DFT results

Tl4GeO4 [I4_1/a] | DFT-r2SCAN | atomic volume 23.1 A^3/atom
Hg3TiTcO3F7 [Pc] | DFT-r2SCAN | atomic volume 17.1 A^3/atom
TaRe2 [P-3m1] | DFT-r2SCAN | atomic volume 15.7 A^3/atom
Li2Mg2In [R-3m] | DFT-r2SCAN | atomic volume 20.4 A^3/atom
PtPbBi [P2_13] | r2SCAN+rVV10 | atomic volume 25.5 A^3/atom
BaMgScF7 [Amm2] | DFT-r2SCAN | atomic volume 13.6 A^3/atom
ZnBe2Br6 [Pmm2] | r2SCAN+rVV10 | atomic volume 25.3 A^3/atom
BaSn(BO3)2 [R-3] | DFT-PBEsol | atomic volume 12.8 A^3/atom
BaPd2Al2 [I4/mmm] | DFT-r2SCAN | atomic volume 22.7 A^3/atom
Tl4CuSe3 [R3m] | DFT-PBEsol | atomic volume 27.1 A^3/atom
Li3TaS4 [Pmmm] | DFT-PBE | atomic volume 17.7 A^3/atom
PdAg2 [I4/mmm] | DFT-r2SCAN | atomic volume 16.4 A^3/atom